Simulation summary

Formula; Space group; System; Theory; N(E) within ~0.4 eV of EF [states/eV per atom]
ZnIrMg6; I4/mmm; platinum at the iridium position (PtIr), doped with 11.1% platinum; optB88-vdW; 0.317
Pd3Sc2Mg; P4/mmm; neutral palladium vacancy defect (VPd) (next to 4 Mg, 6 Pd and 4 Sc), simulation box of 24 atoms; r²SCAN; 0.530